crystal; system; theory; remark; result
dimerized Si(100) (2×1) fully covered by NH2/H pairs, one per dimer, with the NH2 groups in line along one side of the row; Si atom (bonded to H and 3 Cl, and to N of the surface) of intact adsorbed SiHCl3, coverage 0.85 × 10¹⁴ cm⁻²; r2SCAN+rVV10; -; "bond length Si-H 1.48 Å; shortest bond length Si-Cl 2.07 Å; longest bond length Si-Cl 2.16 Å; bond length Si-N (to the surface) 2.06 Å; height above the adsorbate-free surface's top heavy atom 1.3 Å"
non-crystalline SiO2 carrying 4.1 OH per nm² of surface; "Si atom (in a molecule with no bond to the surface; bonded to 2 H and 2 N) of intact adsorbed SiH2(NHtBu)2, coverage 0.69 × 10¹⁴ cm⁻²"; r2SCAN+rVV10; "one small patch, and a learned potential made the glass; the surface is metastable, as it has a lower form"; "bond length Si-H 1.49 Å; shortest bond length Si-N 1.71 Å; longest bond length Si-N 1.74 Å; height above the adsorbate-free surface's top heavy atom -0.1 Å"
clean CoSi2(111) surface with Si–Co–Si trilayer termination; "Si atom (in H7NSi3; bonded to 3 H and N) of reacted trisilylamine (split into H7NSi3 (on Co and Si), H (on Co) and H (on Co and Si)), coverage 0.91 × 10¹⁴ cm⁻²"; r2SCAN+rVV10; other products may be lower; "bond length Si-H 1.48 Å; bond length Si-N 1.78 Å; height above the adsorbate-free surface's top heavy atom 3.0 Å"
m-HfO2; Si_Hf-H_i, q = -1, point group C1; r²SCAN; -; "bond length Si-H (at the defect) 1.397 Å; net spin moment 0 μB"